When tetragonal ZrTa2Fe3 in P4/mmm (ferromagnetic (100) sheets with alternating magnetization) is calculated with DFT-LDA, the electronic DOS in a window of about ±0.4 eV centered on the Fermi energy is 1.050 states/eV per atom and the highest spin moment of any atom is 0.722 μB.
We ran r2SCAN-L on tetragonal MoPt3Si2 in P4/mmm and found that its mean atomic volume is 15 Å3/atom.
When Sc2CuAlO5 in P3m1 is calculated with r2SCAN+rVV10 (remark: doubtful), the hole effective mass (harmonic mean over directions) is 3.659 mₑ.
When tetragonal CuBSeS in P-4 is calculated with SCAN+rVV10 (remark: doubtful: it includes the strain energy of another functional's geometry), the formation enthalpy is -0.3 eV/atom.
We ran r2SCAN meta-GGA on hexagonal Cs2AgAuTe2 in P-6m2 and found that its Hill-averaged shear modulus G_H is 14.12 GPa, its modulus of elasticity (Hill average) is 36.19 GPa, its C11 is 62.60 GPa, its C12 is 33.29 GPa, its C13 is 11.20 GPa and its C33 is 33.75 GPa.
We ran HSE06 hybrid DFT on cubic BaMgYTaO6 in F-43m and found that its calculated minimum direct energy gap is 4.546 eV.
When RuZrNbN2 in R3m (-3% uniaxial strain along [0001]) is calculated with r2SCAN meta-GGA, the electronic DOS in a window of about ±0.2 eV centered on the Fermi energy is 0.611 states/eV per atom, the strain energy is 12.79 meV per atom and the uniaxial stress σ (positive in tension) is -10.53 GPa.
When tetragonal Ta3Bi4 in I4/mmm (same cell size and shape as Ta3Sb4) is calculated with r2SCAN meta-GGA, the average nearest-neighbor distance is 2.905 angstrom and the ⟨d⟩ from the Bi site to its 14 NNs is 3.240 angstrom.
When orthorhombic MgAl2Se4 in Aem2 is calculated with MACE-MPA-0 (machine-learned potential), the formation enthalpy is -1.0 eV/atom.
We ran r2SCAN meta-GGA on rhombohedral BaB2O4 in R3c (-1% axial strain in the [0001] direction) and found that its calculated minimum direct energy gap is 5.580 eV.
When monoclinic Sr2MgGa2As4 in C2/m (applied [100]–[010] shear of +1.5%) is calculated with r2SCAN meta-GGA, the calculated energy band gap is 0.0 eV.
When tetragonal Mg2GdLi in I4/mmm (same cell size and shape as Mg2GdAg) is calculated with r2SCAN meta-GGA, the total magnetic moment per atom is 0.0 Bohr magnetons per atom.
We ran DFT (PBEsol) on tetragonal Ti5Cu4Al in P4/mmm (same cell size and shape as Ti5Ru4Al) and found that its C13 is 130.8 GPa, its C33 is 147.5 GPa, its C44 is 74.51 GPa, its highest spin moment of any atom is 0.577 μB, its Poisson's ratio (Hill) is 0.378 and its aggregate compressional wave velocity V_P is 5.556 km/s.
We ran HSE06 hybrid DFT on hexagonal Na2AgAuTe2 in P-6m2 and found that its mean atomic volume is 27 Å3/atom.
When trigonal WTi2S2Se4 in P3m1 (same cell size and shape as WMo2S2Se4) is calculated with HSEsol, the calculated energy band gap is 0.4 eV.
We ran EAM (force field) on tetragonal TiCoNi2 in P4/mmm (ε_biax = +1% in the (001) plane) and found that its mean atomic volume is 12 Å3/atom.
We ran WC on ZnWO4 in P2/c (on the lattice of MnWO4) and found that its calculated energy band gap is 2.8 eV.
We ran DFT (PBEsol) on monoclinic Sc3Pt4Zn2 in C2/m and found that its mean atomic volume is 17 Å3/atom.
When Sr6ZnAl in Cmmm is calculated with vdW-DF-cx, the calculated energy band gap is 0.0 eV.
We ran r2SCAN meta-GGA on trigonal CoNiV2Sb4 in P312 and found that its mean atomic volume is 19 Å3/atom.
We ran r2SCAN meta-GGA on tetragonal Al3PAs2 in I-4m2 and found that its wavenumber of the lowest-lying optical phonon at the Brillouin zone centre (negative if imaginary) is 101.2 1/cm.
When rhombohedral Ni2RhAl4 in R-3m is calculated with r2SCAN meta-GGA, the density ρ is 5.781 g/cm3, the average nearest-neighbor distance is 2.439 angstrom, the lattice constant a is 4.075 angstrom, the c lattice constant is 19.66 angstrom and the ⟨d⟩ from the Ni site to its 11 NNs is 2.582 angstrom.
When tetragonal Ti4PdCu in I422 is calculated with EAM (force field) (remark: without LO-TO splitting), the maximum zone-center phonon frequency (no LO-TO splitting) is 303 1/cm.
When tetragonal Nb3B2 in P4/mbm (+2% axial strain in the [110] direction) is calculated with PET-MAD-S 1.6 (machine-learned potential), the strain energy is 5.103 meV per atom and the uniaxial stress σ (positive in tension) is 6.418 GPa.